Q: What does r2SCAN meta-GGA give for a freestanding [0001]-oriented nanowire, 0.47 nm in diameter, of hexagonal tantalum disilicide [P6₂22, No. 180] (modeled as a periodic Ta₃Si₅ cell of 8 atoms)?
A: The average relaxation-induced bond strain with respect to the ideal as-cut geometry is -2.2 % and the maximum wire width measured from nucleus to nucleus is 3.6 Å.

Q: What does r2SCAN meta-GGA give for a free-standing 0.64 nm diameter [001] nanowire of Ta2Si [I4/mcm] (10 atoms per repeat, as Ta6Si4) (remark: magnetic here, unlike the bulk, perhaps spuriously)?
A: The average relaxation-induced bond strain with respect to the ideal as-cut geometry is -1.7 % and the maximum wire width measured from nucleus to nucleus is 4.6 Å.

Task: estimate the r2SCAN meta-GGA result for a free-standing 0.94 nm diameter [100] nanowire of PtAl2 [Fm-3m] (24 atoms per repeat, as Al16Pt8).
Answer: average relaxation-induced bond strain with respect to the ideal as-cut geometry -2.1 % and maximum wire width measured from nucleus to nucleus 8.6 Å

Task: estimate the r2SCAN meta-GGA result for a freestanding [100]-oriented nanowire, 2.04 nm in diameter, of cubic tantalum [Im3̄m, No. 229] (60 atoms per period).
Answer: average relaxation-induced bond strain with respect to the ideal as-cut geometry -1.2 % and maximum wire width measured from nucleus to nucleus 19.5 Å